CaLaAl2Si2 (#12)
functional: DFT (PBEsol)
Debye temperature from elastic wave velocities: 436.5 K

IrRh4Cu2 (Imm2)
functional: PET-OMAD-S (machine-learned potential)
Debye temperature from elastic wave velocities: 422.1 K

CoPt7Ge4 (#6)
functional: PET-OMat-S (machine-learned potential)
Debye temperature from elastic wave velocities: 166.3 K

Ti3VRu2Si4 (Amm2)
functional: PET-OMat-S (machine-learned potential)
Debye temperature from elastic wave velocities: 564.3 K

CaNiPd3Ga6 (#187)
functional: PET-OMat-S (machine-learned potential)
Debye temperature from elastic wave velocities: 234.0 K

CaMgAg4Au (#119)
functional: PET-OMAD-S (machine-learned potential)
Debye temperature from elastic wave velocities: 227.3 K

In4AlN5 (#8)
functional: DFT (PBEsol)
Debye temperature from elastic wave velocities: 425.2 K

Zr3Zn4In2 (#12)
functional: DFT (PBEsol)
Debye temperature from elastic wave velocities: 382.4 K

V11Fe (#71)
functional: DFT (PBEsol)
Debye temperature from elastic wave velocities: 375.0 K

Cs3RbHg4 (#1)
functional: PET-MAD-S 1.6 (machine-learned potential)
Debye temperature from elastic wave velocities: 79.44 K

Sc8AgGa2 (#12)
functional: DFT (r2SCAN)
Debye temperature from elastic wave velocities: 295.1 K

Sc3GaO (#47)
functional: hybrid DFT (HSE06)
Debye temperature from elastic wave velocities: 350.9 K

MgHgCu8P4 (#12)
functional: PET-OMAD-S (machine-learned potential)
Debye temperature from elastic wave velocities: 263.6 K

Al4Te3S (#221)
functional: PET-OMat-S (machine-learned potential)
Debye temperature from elastic wave velocities: 268.6 K

NaLiB2C2 (Pmm2)
functional: hybrid DFT (HSE06)
Debye temperature from elastic wave velocities: 1065 K

La2Ni2Ga (#65)
functional: DFT (PBEsol)
Debye temperature from elastic wave velocities: 221.9 K

SrAg2Te2 (#139)
functional: DFT (LDA)
Debye temperature from elastic wave velocities: 182.8 K

LuGe (#11)
functional: DFT (PBEsol)
Debye temperature from elastic wave velocities: 295.6 K

KLi2AgI4 (Aem2)
functional: DFT (PBEsol)
Debye temperature from elastic wave velocities: 71.73 K

NaSr2Pb2B3N6 (#69)
functional: HISS
Debye temperature from elastic wave velocities: 372.8 K

Co6LiZnGa4 (#139)
functional: SevenNet-0 (machine-learned potential)
Debye temperature from elastic wave velocities: 354.1 K

SrCaCo4GaB3 (#5)
functional: MACE-MPA-0 (machine-learned potential)
Debye temperature from elastic wave velocities: 376.9 K

Hf3Cr3AsP2 (P-62m)
functional: MACE-MPA-0 (machine-learned potential)
Debye temperature from elastic wave velocities: 366.1 K

NbIr5 (#10)
functional: DFT (PBEsol)
Debye temperature from elastic wave velocities: 446.1 K